Rh(hexafluoroacetylacetonate)(CO)2 fragment on Rh(100), hfac: hexafluoroacetylacetonate
functional: rev-vdW-DF2
longest C–C bond in the adsorbed species: 1.53 Å
longest C-F bond length in the adsorbate: 1.36 Å

Ti(CH3CH(CH3)O)4 adsorbed on Si-terminated C54-TiSi2(111) precovered with 3.3 N(CH3)2 per nm², cell cross-section 1.82 nm^2
functional: rev-vdW-DF2
longest C–C bond in the adsorbed species: 1.53 Å
longest Ti-O bond length in the adsorbate: 1.82 Å
C–O bond length in the adsorbate: 1.42 Å

adsorbed Co(CH2CHCH)(CO)3 on Co/Si-terminated CoSi2(110)
functional: rev-vdW-DF2
longest C–C bond in the adsorbed species: 1.52 Å
longest C-O bond length in the adsorbate: 1.28 Å